gas-phase protonolysis TS for IrCl(CO)3 + H2O2 → Ir(OOH)(CO)3 + HCl, on the singlet surface | ωB97X-D3(BJ) | length of the forming H–Cl bond 1.80 Å | Mayer bond index for the forming H-Cl bond 0.34
reactant-side complex (gas-phase protolysis, WOCl3F + HF → WOCl2F2 + HCl), calculated as a singlet | ωB97X-D3(BJ) | H–Cl separation for the bond created by the reaction 2.50 Å | Mayer bond order (MBO) of the H–Cl bond created during the reaction 0.03